First-principles data

PET-OMat-S (machine-learned potential) run on NbRhCo4 [F-43m], neutral Rh-on-Nb antisite, 24-atom cell, from the pure elements finished: formation energy = 1.22 eV
SevenNet-l3i5 (machine-learned potential) run on Ge2Ni2PdPt [P4mm, No. 99], Si incorporated on the Ge sublattice (Si_Ge) (next to 4 Ni, 1 Pd and 4 Pt), substituted fraction x = 1/8 finished: substitution energy = -0.81 eV
AM05 run on MnMoV2 [P4/mmm, No. 123], Re incorporated on the Mn sublattice (Re_Mn), substituted fraction x = 1/8 finished: mean density of states in a window of roughly ±0.4 eV centred on E_F = 0.634 states/eV per atom
r²SCAN run on FTi, Cl incorporated on the F sublattice (Cl_F) in a sheet, substituted fraction x = 1/18 finished: lattice parameter along the a axis = 2.962 Å, thickness between the outermost atoms = 5.176 Å, average distance from the dopant site to its 3 nearest neighbors = 2.491 Å, change in the in-plane area per atom = 0.661 %
rMS-RPBEl run on (11-20) La2PdPt surface [R-3m, No. 166], slab thickness = 4.2 Å finished: mean density of states in a window of roughly ±0.2 eV centred on E_F = 0.906 states/eV per atom
r²SCAN run on Fe2W [P63/mmc, No. 194], Hf incorporated on the W sublattice (Hf_W), doped with 8.33% hafnium finished: mean density of states in a window of roughly ±0.4 eV centred on E_F = 0.930 states/eV per atom, spin polarization ratio near the Fermi energy = -3.42 %, net spin magnetic moment per cell = 54.72 Bohr magnetons, maximum atom-resolved spin moment = 2.426 Bohr magnetons
PBEsol run on AgAs2AuCa2 [P-6m2, No. 187] finished: bulk modulus B_0 = 66 GPa
r2SCAN+D3(BJ)-ATM run on BaCu2GeS4 [P3121, No. 152], neutral missing S atom (v_S) (site 2 of 2), pure-element reservoirs, 24-atom supercell finished: formation energy = 2.28 eV